{"formula": "amorphous InGaZnO4", "case": "O atom (of a hydroxyl; neighbours Zn at 2.07 Å (which has 5 O), Zn at 2.09 Å (5 O), In at 2.26 Å (7 O); H at 0.988 Å; 0.99 Å from the defect) at interstitial H (charge +1; as a hydroxyl; nearest metals Zn at 2.2 Å, Zn at 2.4 Å, Zn at 2.7 Å, In at 2.7 Å and In at 2.9 Å)", "xc": "DFT-r2SCAN", "remark": "such values missed their lab check; a learned potential made the glass", "C_Q(¹⁷O) [MHz]": -5.10, "electric field gradient asymmetry parameter": 0.35}
{"formula": "amorphous In-Ga-Zn-O (In:Ga:Zn = 3:1:2)", "case": "O atom (bonded to 3 In at 2.08 to 2.10 Å), undefected host, quenched structure no. 4", "xc": "r2SCAN with semicore states", "remark": "such values missed their lab check; a learned potential made the glass", "C_Q(¹⁷O) [MHz]": 5.01}
{"formula": "gallium zinc oxide (amorphous, 5 Ga per 1 Zn)", "case": "O atom (bonded to 2 Ga and 1 Zn at 1.81 to 1.94 Å) (the higher in coupling of 2 such), undefected host, quenched structure no. 1", "xc": "LAK on r2SCAN geometries", "remark": "such values missed their lab check; a learned potential made the glass", "C_Q(¹⁷O) [MHz]": 5.07}
{"formula": "indium gallium oxide (amorphous, 1 In per 1 Ga)", "case": "O atom (bonded to 1 In and 2 Ga at 1.81 to 2.16 Å) (the lower in coupling of 2 such), undefected host, quenched structure no. 4", "xc": "HSE06 on r2SCAN geometries", "remark": "such values missed their lab check; a learned potential made the glass", "C_Q(¹⁷O) [MHz]": 4.08}
{"formula": "amorphous In2O3", "case": "O atom (bonded to 3 In; 2.29 Å from the defect) at interstitial H (charge +1; as a hydroxyl; nearest metals In at 2.5 Å, In at 2.6 Å, In at 2.7 Å, In at 2.8 Å and In at 3.0 Å)", "xc": "DFT-r2SCAN", "remark": "such values missed their lab check; a learned potential made the glass", "C_Q(¹⁷O) [MHz]": 5.09, "electric field gradient asymmetry parameter": 0.65}
{"formula": "amorphous In-Ga-Zn-O (In:Ga:Zn = 1:1:2)", "case": "O atom (bonded to 2 In, 1 Ga and 1 Zn at 1.85 to 2.38 Å), undefected host, quenched structure no. 5", "xc": "LAK on r2SCAN geometries", "remark": "such values missed their lab check; a learned potential made the glass", "C_Q(¹⁷O) [MHz]": 3.30}
{"formula": "amorphous In-Ga-Zn-O (In:Ga:Zn = 1:1:4)", "case": "O atom (bonded to 2 In, 1 Ga and 1 Zn; 3.92 Å from the defect) at interstitial H (charge -1; as H on metal; nearest metals Zn at 1.7 Å, Zn at 1.7 Å, In at 2.8 Å, Ga at 3.0 Å and Zn at 3.4 Å)", "xc": "LAK on r2SCAN geometries", "remark": "such values missed their lab check; a learned potential made the glass; usually not the lowest form at this charge", "C_Q(¹⁷O) [MHz]": 3.84}
{"formula": "amorphous In-Ga-Zn-O (In:Ga:Zn = 2:1:2)", "case": "O atom (bonded to 3 In at 2.04 to 2.11 Å), undefected host, quenched structure no. 4", "xc": "r2SCAN with semicore states", "remark": "such values missed their lab check; a learned potential made the glass", "C_Q(¹⁷O) [MHz]": 3.60}